{"compound": "ordered Mg0.5Zn0.5SnO3", "space_group": "#8", "method": "DFT-r2SCAN", "me* [mₑ]": 0.27}
{"compound": "cubic PbTiO3", "space_group": "#221", "method": "HSEsol", "calculated energy gap [eV]": 2.64}
{"compound": "Nb4CN3", "space_group": "#25", "method": "DFT (LDA)", "electronic DOS in a window of about ±0.2 eV centered on the Fermi energy [states/eV per atom]": 0.392}
{"compound": "Cd5ZnS6", "space_group": "#156", "system": "+1% biaxial strain in the (0001) plane, other dimensions held", "method": "DFT-HSE06", "calculated Eg^dir [eV]": 2.325}